compound & space group & system & method & sum of Ba atomic spin populations [electrons] & sum of Cu atomic spin populations [electrons] & sum of Hf atomic spin populations [electrons] & sum of O atomic spin populations [electrons] \\
\hline
monoclinic HfO2 & P21/c & Ba on Hf's site next to interstitial Cu, charge +1, spin 1, about C1 symmetry & r2SCAN on HSE06 geometries & 0.03 & 0.56 & -0.03 & 1.45 \\